Computed values

* O_i near the SiO2/4H-SiC(0001) and (000-1) interfaces (structure model 3), Si-face 4H-SiC(0001)/SiO2 interface 1, 4.6 Å on the 4H-SiC side, 1 C + 1 Si coordination for charge 0, 3 Si coordination for charge -2: r²SCAN (remark: one site in one model; the same calculation in HSE06 missed its lab check) effective correlation energy U (charge -1) -1.25 eV
* interstitial hydrogen near the interface between SiO2 and Si(001), 1.2 Å deep in the Si from interface 1, bonds to 2 Si at charge +1 vs. 1 Si at charge -1: HISS (remark: one site in one model; the same calculation in HSE06 missed its lab check) effective correlation energy U (charge 0) 0.04 eV
* Ga vacancy (V_Ga) near the heterojunction of pseudomorphic Al0.5Ga0.5N with GaN(0001), 1.6 Å into Al0.5Ga0.5N off interface 1, where GaN presents its Ga face (0001) to Al0.5Ga0.5N, 4×N coordination: HSE (remark: one site in one model; a broken-symmetry spin state; this method missed its lab check) effective correlation energy U (charge 0) 0.73 eV
* near-interface oxygen interstitial in a-Al2O3/bixbyite-In2O3(001), 7.5 Å into the bixbyite In2O3 from interface 1, bonded to 1 In + 2 O at charge +2, bonded to 4 In at charge -2: HISS (remark: one site in one model; the defect moves or rebonds away from this site; its depth differs with its charge; the same calculation in HSE06 missed its lab check) effective correlation energy U (charge 0) 1.99 eV, effective correlation energy U (charge -1) -1.11 eV